antifluorite rubidium sulphide, 1 GPa by GGA-PBEsol (remark: without LO-TO splitting) → highest optical phonon frequency at Γ 161 cm^-1
rhombohedral AlAgSSe in R3m, rhombohedral, (0001) biaxial strain, ε = -1.5% by PET-OMAD-S+D3(BJ) (machine-learned potential) (remark: without LO-TO splitting) → highest optical phonon frequency at Γ 541 cm^-1
cubic GaSrLi3Te4 in P-43m, cubic by SevenNet-0+D3(BJ) (machine-learned potential) (remark: without LO-TO splitting) → highest optical phonon frequency at Γ 362 cm^-1
YAl3O6 in R3 by MACE-MPA-0+D3(BJ) (machine-learned potential) (remark: without LO-TO splitting) → highest optical phonon frequency at Γ 759 cm^-1